First-principles data

orthorhombic Co3F5O in Amm2 by r²SCAN+U => magnetisation 0.11 T
tetragonal F4NaPu in P4/mmm by DFT (r2SCAN) => hole mass (in the ab plane) 34 m_e